Computed values

- m-zirconium(IV) oxide, complex formed by yttrium at the zirconium position and yttrium at the zirconium position (Y_Zr–Y_Zr), charge 0: r2SCAN Bader effective charge of an individual Zr atom at a distance of 4.5 Å from the defect center 2.66 e, Bader effective charge of an individual Zr atom at a distance of 4.6 Å from the defect center 2.66 e, Bader effective charge of an individual O atom at a distance of 5.7 Å from the defect center -1.31 e